First-principles data

crystal; symmetry; system; theory; remark; result
LiClO₄; Pnma, No. 62; hole carriers; HSE06 + SOC; -; "S (300 K, doping 1e+18 cm⁻³) 714 μV/K; S (300 K, doping 1e+19 cm⁻³) 516 μV/K; S (300 K, doping 1e+20 cm⁻³) 320 μV/K; S (300 K, doping 1e+21 cm⁻³) 137 μV/K"
CrZn8; I4/mmm; -; DFT (PBEsol); -; "electron-phonon mass enhancement parameter λ of minority-spin carriers 0.39; spin-resolved λtr for the minority channel 0.36"
D022 VPt₃; -; T = 600 K; DFT (r2SCAN); -; "frequency at which the normalised accumulated lattice thermal conductivity reaches 50% 70 cm⁻¹; frequency at which the normalised accumulated lattice thermal conductivity reaches 90% 152 cm⁻¹"
SrCa₂WO₆; R3, No. 146; T = 600 K; DFT (r2SCAN); -; "median free path of the heat carriers 17 nm; thermal-conductivity-weighted median phonon group velocity 2.9 km/s; median phonon lifetime (heat-carrying modes) 4.5 ps"
ZnBe₂Se₃; Cc, No. 9; -; DFT (r2SCAN); -; "phonon free energy Fph(50 K) 49 meV atom⁻¹; phonon free energy Fph(100 K) 46 meV atom⁻¹; phonon free energy Fph(200 K) 32 meV atom⁻¹; phonon free energy Fph(298 K) 9 meV atom⁻¹; phonon free energy Fph(600 K) -100 meV atom⁻¹; phonon free energy Fph(1000 K) -302 meV atom⁻¹"
black phosphorus (P); -; CB electrons; HSE06 + SOC; -; "S (900 K, doping 1e+18 cm⁻³) -126 μV/K; S (900 K, doping 1e+19 cm⁻³) -349 μV/K; S (900 K, doping 1e+20 cm⁻³) -230 μV/K; S (900 K, doping 1e+21 cm⁻³) -106 μV/K"
FeIn(BO3)2; R-3; -; r²SCAN+U; -; "u_rms of O along c at 298 K 0.084 angstrom; rms displacement of O perpendicular to c at 298 K 0.067 angstrom"
In₅As₃Se₃; Pmm2, No. 25; -; r²SCAN + SOC; The undoped crystal's own electrons and holes change the coefficient by 10 μV/K or more up to 10¹⁹ per cm³ at 600 K and up to 10¹⁹ at 900 K, and the second set's often at heavier doping and lower temperature too. Those values, of which some even have their sign reversed, hang on the gap, and on giving electrons and holes the same relaxation time. r2SCAN usually makes a gap too narrow. HSE06 gives these bands a gap of 0.85 eV; "intrinsic carrier concentration at room temperature 1.8e+15 cm^-3; intrinsic carrier concentration at 600 K 2.9e+17 cm^-3; intrinsic carrier concentration at 900 K 2e+18 cm^-3"